Calculated properties

Calculations on the band of the rock of CH2 bonded to C and O (the highest in wavenumber of 3 such; one mode per cell) at the reacting site after the step O-HfCl3* + glycol → O-HfCl2(OCH2CH2OH)* + HCl (earlier: HfCl4 binds at O-H and loses Cl as HCl) on α-cristobalite SiO2(101) with a single-silanol density of 4.9 nm⁻² (in-plane cell area of 1.6 nm²) with r²SCAN+rVV10 (remark: not checked against measurements; the product may have lower forms) yield an out-of-plane IR intensity per cell of 1.3 km/mol.